First-principles data

Formula	System	Functional	Remark	Thermochemical onset at 0 K [eV]
gas-phase dissociative ionization e⁻ + Te(OH)(OMe) → Te(OH)⁺ + OCH3 + 2 e⁻	-	PBE0-D3(BJ)//ωB97X-D3(BJ)	not checked against measurements	10.78
gas-phase dissociative electron attachment e⁻ + Ru(C2Me2)(CO)3 → Ru(CO)3⁻ + MeC≡CMe	C2Me2: 2-butyne	B2GP-PLYP-D3(BJ)//ωB97X-D3(BJ)	not checked against measurements	0.03
dissociative attachment of a free electron to FeF2(CO) (gas phase, products FeF(CO)⁻ and F)	-	B2GP-PLYP-D3(BJ)//ωB97X-D3(BJ)	not checked against measurements	3.84
gas-phase dissociative ionization e⁻ + B(O)Me → BO + CH3⁺ + 2 e⁻	-	CCSD(T)//ωB97X-D3(BJ)	not checked against measurements	14.63
the gas-phase dissociative ionization e⁻ + TaCl2(OH) → TaCl(OH)⁺ + Cl + 2 e⁻	-	B2GP-PLYP-D3(BJ)//ωB97X-D3(BJ)	not checked against measurements; a ground state's spin is unsure	12.16
the gas-phase dissociative ionization e⁻ + SnMe3(NC4H8) → SnMe2(NC4H8)⁺ + CH3 + 2 e⁻	ligand: pyrrolidino	PBE0-D3(BJ)//ωB97X-D3(BJ)	not checked against measurements	8.61
electron-impact ion-pair formation from gas-phase SiOClBr giving SiOCl⁺ and Br⁻	-	B2GP-PLYP-D3(BJ)//ωB97X-D3(BJ)	not checked against measurements	9.58
gas-phase Cl⁺ formation via e⁻ + TeCl → Te + Cl⁺ + 2e⁻	-	B2GP-PLYP-D3(BJ)//ωB97X-D3(BJ)	not checked against measurements	15.46
the gas-phase ion-pair formation e⁻ + Hf(tBu)Cl3 → HfCl3⁻ + tBu⁺ + e⁻	-	ωB97M-V//ωB97X-D3(BJ)	not checked against measurements	8.27
dissociative attachment of a free electron to VOBr3 (gas phase, products VBr3⁻ and O)	-	CCSD(T)//ωB97X-D3(BJ)	not checked against measurements; a large triples correction	3.03
gas-phase dissociative electron attachment e⁻ + SiMe2Cl → SiMe2⁻ + Cl	-	r²SCAN-D4//ωB97X-D3(BJ)	not checked against measurements	3.45
gas-phase dissociative ionization e⁻ + GaMe2(SMe) → GaMe2 + SMe⁺ + 2 e⁻	-	CCSD(T)//ωB97X-D3(BJ)	not checked against measurements	12.87
the gas-phase dissociative ionization e⁻ + tBu → CMe2 + CH3⁺ + 2 e⁻	parent molecule: tert-butyl radical	CCSD(T)//ωB97X-D3(BJ)	not checked against measurements; a ground state's spin is unsure	13.80
gas-phase ion-pair formation e⁻ + Ga(MeCp)Me → GaMe⁺ + MeCp⁻ + e⁻	-	ωB97M-V//ωB97X-D3(BJ)	not checked against measurements	7.32
dissociative electron attachment to gas-phase SnH2Cl2 yielding Cl⁻ and SnH2Cl	-	CCSD(T)//ωB97X-D3(BJ)	not checked against measurements	0.38
the gas-phase dissociative electron attachment e⁻ + SiHMe2 → SiHMe⁻ + CH3	-	ωB97M-V//ωB97X-D3(BJ)	not checked against measurements	2.04